{"formula": "Y3Au7Si4", "sg": "C2/m, No. 12", "xc": "r²SCAN, for the best-conducting or the mean polarisation", "remark": "above a zero of ε1 at 1.04 eV that is too damped to count", "energy ħω_pl of the lowest plasma resonance (highest-conductivity or mean polarisation) [eV]": 14.00}
{"formula": "Mg2NiIr5B2", "sg": "P4/mbm, No. 127", "xc": "r²SCAN, for the best-conducting or the mean polarisation", "remark": "above a zero of ε1 at 2.09 eV that is too damped to count", "energy ħω_pl of the lowest plasma resonance (highest-conductivity or mean polarisation) [eV]": 23.80}